Crystal & Case & Method & Remark & Energy of the final state with respect to the neutral site plus free H2 [eV] \\
\hline
V_O near the SiO2/GaN(1-100) interface & 0.7 Å into the amorphous SiO2 from interface 1, total charge 0, reaction: the O vacancy + H2 → 2 H on its cations & HISS & one path at one site in one model; an end point may not be fully relaxed; the end differs between HSE06 and r2SCAN; not checked against measurements & 0.99 \\